Crystal  Symmetry  System  Functional  Remark  Magnetic moment [μ_B/atom]  observed
orthorhombic ordered SrMn$_{2}$Si$_{1.5}$Ge$_{0.5}$  No. 38  under 2 GPa  HSE06  -  1.39  -
Fe2ZnSi  P4/mmm  -  MS-B86bl  -  0.32  -
LaFeO3  Pm-3m  -  PBEsol  -  0.53  LaFeO3 (orthorhombic perovskite, Pnma): saturation moment per atom = 0.0088 μB (single crystal, in a saturating field, weak ferromagnetic moment of canted antiferromagnet, bulk)
trigonal S$_{6}$Se$_{4}$Sn$_{3}$V$_{2}$  No. 156  +3% [11$\bar{2}$0] uniaxial strain  r²SCAN+D3(BJ)  -  0.14  -
monoclinic C$_{8}$H$_{5}$NiS$_{5}$  No. 4  under 6 GPa  PBEsol+SOC  -  0.04  -
hexagonal Co$_{2}$In  No. 194  -  r2SCAN  -  1.12  -
monoclinic ordered Sr$_{0.5}$Ca$_{0.5}$Ni$_{2}$F$_{6}$  No. 12  biaxially strained by -1% in the (001) plane  PBEsol  -  0.44  -
tetragonal Ba$_{2}$F$_{6}$Ni  No. 139  -  HSE06  -  0.22  -
Ti2CrN3  I4/mmm  -2.25% biaxial strain in the (001) plane, other dimensions held  HSE06  -  0.28  -
cubic AlCo$_{3}$  No. 221  biaxially strained by +3% in the (001) plane  PBEsol+SOC  -  0.94  -
monoclinic Co$_{2}$Cu$_{3}$Pt$_{2}$  No. 12  biaxially strained by +0.75% in the (001) plane  PBEsol  -  0.55  -
cubic FeGaIrPt  No. 216  -  r²SCAN+rVV10  -  0.92  -
L12 Fe$_{3}$Ga  No. 221  +1.5% [111] uniaxial strain  WC  -  1.75  -
cubic AuFe$_{4}$Mo  No. 216  -  r²SCAN+SOC  doubtful: the result may owe much to the strain of another method's geometry  1.24  -
monoclinic Mg$_{2}$MoO$_{6}$Sc  No. 12  -  LDA  doubtful  0.08  -
triclinic C$_{10}$H$_{8}$Cl$_{2}$CuI$_{2}$N$_{2}$  No. 2  +1.5% [100] uniaxial strain  optB88-vdW  -  0.04  -